When the Rh(100) surface with adsorbed 1,3-cyclohexadiene (1.16 nm² cell, chd: 1,3-cyclohexadiene) is calculated with optB88-vdW//rev-vdW-DF2 (remark: not checked against measurements), the average adsorption energy per adsorbate at a coverage of 0.9 nm⁻² (negative if bound) is -2.59 eV, the average adsorption energy per adsorbate at a coverage of 1.7 nm⁻² (negative if bound) is -2.44 eV and the average adsorption energy per adsorbate at a coverage of 3.4 nm⁻² (negative if bound) is -1.92 eV. When an adlayer of vtms on Al/Cu-terminated θ-CuAl2(101) (1.88 nm² cell, vtms: vinyltrimethylsilane, SiC5H12) is calculated with RPBE//rev-vdW-DF2 (remark: not checked against measurements; the surface itself rearranges), the average adsorption energy per adsorbate at a coverage of 3.2 nm⁻² (negative if bound) is 0.96 eV.